First-principles data

HSE06 ΔSCF predicts that a Si atom (bonded to 3 O at 1.61 to 1.63 Å and 1 Si at 2.48 Å; 1.2 Å from the defect's centre; 2.1 Å into the amorphous SiO2 from the interface) at an O vacancy (charge 0; 1.0 Å into the amorphous SiO2 from the interface) in a stack of SiO2-on-silicon system with (111) substrate orientation (remark: atoms' shifts narrowly missed their lab check; one small model of the interface; the frozen core made Si's shifts 12% too large in test molecules; includes this model's interface dipole) has a Si 2p core-level shift relative to the mean binding energy inside defect-free Si of 2.89 eV.
ωB97X-D3(BJ) predicts that the gas-phase oxidative addition CuCp + HCl → CuHCpCl (remark: a species has a lower, rearranged form; the path may end in a higher isomer of the product; a species is a high-lying triplet, not what would really form) has a distance in the product between the formerly bonded Cl and H atoms of 3.52 Å, a residual Cl···H Mayer bond order in the product after cleavage of that bond of 0.04, an interatomic distance R(Cu-Cl) of the newly created bond in the product of 2.14 Å, a Cu-Cl Mayer BO (bond formed, product) of 0.89, an interatomic distance R(Cu-H) of the newly created bond in the product of 1.52 Å and a Cu-H Mayer BO (bond formed, product) of 0.80.